DFT results

We ran LDA on a neutral bromine monovacancy in antimony sulfobromide (C2/m) (36-site supercell, all Δμ = 0 relative to the elemental phases) (remark: doubtful: it includes the strain energy of another functional's geometry) and found that its defect formation enthalpy ΔH_f is 2.56 eV.
We ran r²SCAN on a neutral zinc monovacancy (site 5 of 6) in MgZn6Te7 (R3m) (42-site supercell, all Δμ = 0 relative to the elemental phases) and found that its defect formation enthalpy ΔH_f is 2.69 eV.
When the neutral selenium self-interstitial in Ni3GeSe4 (I-42m) (32-site supercell, all Δμ = 0 relative to the elemental phases) is calculated with mBEEF (remark: doubtful: it includes the strain energy of another functional's geometry), the defect formation enthalpy ΔH_f is 0.72 eV.
When a neutral In-on-Bi antisite in Au4InBiSb2 (I4/mmm) (32-atom cell, from the pure elements) is calculated with mBEEF (remark: doubtful: it includes the strain energy of another functional's geometry), the defect formation enthalpy ΔH_f is -0.28 eV.
When a neutral Hf vacancy (site 2 of 2) in Hf2GaC (R3m) (28-atom cell, from the pure elements) is calculated with MS1 (remark: doubtful: it includes the strain energy of another functional's geometry), the defect formation enthalpy ΔH_f is 5.09 eV.
When neutral fluorine in an interstitial position in IrIn2O6 (Pnnm) (36-site supercell, all Δμ = 0 relative to the elemental phases) is calculated with SevenNet-l3i5 (machine-learned potential), the defect formation enthalpy ΔH_f is -0.51 eV.
When a neutral Ni-on-Y antisite in Y2IrNi3 (R-3m) (24-atom cell, from the pure elements) is calculated with PBEsol, the defect formation enthalpy ΔH_f is 1.54 eV.
We ran r2SCAN+D3(BJ) on a neutral nitrogen monovacancy (site 3 of 5) in Nb5WCN5 (Cm) (36-site supercell, all Δμ = 0 relative to the elemental phases) and found that its defect formation enthalpy ΔH_f is 3.30 eV.
When a neutral Sb vacancy (next to 10 Ti) in Ti10CuSb5 (C2) (32-atom cell, from the pure elements) is calculated with r²SCAN, the defect formation enthalpy ΔH_f is 4.11 eV.
We ran MACE-MPA-0 (machine-learned potential) on a neutral Pt vacancy (site 1 of 2) in Cs2Pt3Te4 (Fmmm) (36-atom cell, from the pure elements) and found that its defect formation enthalpy ΔH_f is 1.17 eV.
When a neutral yttrium-on-zirconium antisite in Y3Zr3TaN8 (R-3m) (30-site supercell, all Δμ = 0 relative to the elemental phases) is calculated with r²SCAN, the defect formation enthalpy ΔH_f is 0.42 eV.
When a neutral Si vacancy (next to 1 Ge, 1 Si and 2 Sn) in Sn3Ge3Si (Cm) (42-atom cell, from the pure elements) is calculated with HSE06 (remark: doubtful: it includes the strain energy of another functional's geometry), the defect formation enthalpy ΔH_f is 2.21 eV.